DFT results

Nb, He_i migration, path: the lowest for long-range travel | PBEsol (remark: this method makes the host too soft in shear; an unconfirmed saddle; this method missed its lab check) | strain derivative of the migration barrier for biaxial strain in the (110) plane (tensile positive), minimum over orientations: -9 meV/% | strain derivative of the migration barrier for biaxial strain in the (110) plane (tensile positive), maximum over orientations: 2 meV/% | smallest signed change in migration barrier per unit tensile strain over all orientations, uniaxial stress along [100]: -3 meV/% | largest (most positive) strain coefficient of the migration energy among orientations, under uniaxial tension along [100]: -1 meV/%